Calculated properties

r²SCAN gives Pb at the Σ7 symmetric tilt GB with (321) boundary plane and [1̄11] rotation axis in fcc Au (replacing Au at the most compressed boundary site, coverage of one solute atom per 0.95 nm²) (remark: this method missed its lab check) an E_seg vs. substitutional solute in bulk Au (E_seg < 0: segregation favored) of -0.07 eV.